| crystal | symmetry | theory | D(E_F) with spin-orbit interaction [per eV per atom] | cohesion energy calculated with SO coupling [eV atom⁻¹] |
|---|---|---|---|---|
| RhPt3Cu | P21/m | DFT (r2SCAN) | 1.25 | 4.94 |